Calculated properties

* Nb2Se2S (space group P2_1/m, #11): r2SCAN formation energy -1.1 eV/atom
* stannite copper cadmium tin sulphide: r2SCAN volume 21 Å³/atom
* C14 MgCo2 (space group P63/mmc): r2SCAN computed band gap 0.0 eV
* Cu2PdTi2 (space group P4/nmm, #129): r2SCAN magnetic moment 0.0 μB/atom
* Co7Hf2 (space group Fmmm, #69), (012) slab: r2SCAN surface energy 2.6 J/m2
* Cr2CeSi2C (space group P4/mmm, #123), spin-restricted: r2SCAN shear modulus 124 GPa, Young's modulus 303 GPa
* CrGeSbO6 (space group P4_2nm, #102), (101) slab: r²SCAN+U (remark: may be polar) surface energy 1.8 J/m2
* ordered LiIn0.5Al0.5Te2 (space group I-4, #82): AFQMC on cohesion (against r²SCAN+rVV10) correction by AFQMC to the cohesive energy -0.05 eV per atom
* YSrNaH6 (space group P3, #143): HSE06 computed band gap 4.1 eV
* NbHfC2 (space group R-3m, #166): the RPA on the volume (on r²SCAN's orbitals) volume by the RPA 11.70 Å³ per atom
* dipotassium tetraborate (space group P-1, #2): r2SCAN shear modulus 25 GPa, Young's modulus 63 GPa
* CsCl-type IrGa (space group Pm-3m), compare: structure: LDA against the same structure relaxed again energy in LDA above the lower structure in its try's report 7 meV per atom
* LaMn3Cr4O12 (space group Im-3): the RPA on the spins' coupling (on r²SCAN+U's orbitals) lead of parallel spins by the RPA -8 meV per magnetic atom
* AsTe2 (space group P-3m1): rev-vdW-DF2 volume 29 Å³/atom
* NbRuO4 (space group I4_1md, #109): r2SCAN magnetic moment 0.2 μB/atom
* ZnNiTh2Ge2 (space group Pmm2, #25), (102) slab: r2SCAN surface energy 1.3 J/m2
* MnCo2Ga4 (space group R-3m): r2SCAN bulk modulus 143 GPa
* xifengite (Fe5Si3): r2SCAN formation energy -0.2 eV/atom [expt.: formation enthalpy = -245 kJ/mol (298 K)]
* Pt8V (space group I4/mmm, #139): r2SCAN formation energy -0.3 eV/atom
* ZnBaOSe (space group Cmcm, #63): r²SCANh formation energy -2.0 eV/atom
* SrMg2Bi2 (space group P-3m1): AFQMC on cohesion (with the RPA's size correction) cohesive energy by AFQMC 2.76 eV per atom, share of the cohesive energy that comes from correlation 47 %
* Mn5MgO8 (space group I-4m2, #119): r²SCAN+U (remark: the magnetic order is undecided) magnetic moment 0.4 μB/atom
* PdNb2Se6 (space group C2/m, #12): r2SCAN volume 23 Å³/atom
* pyrite-type MgSe2 (space group Pa-3): diffusion Monte Carlo on cohesion (with LDA's fixed nodes, against r²SCAN+rVV10) correction by diffusion Monte Carlo to the cohesive energy -0.15 eV per atom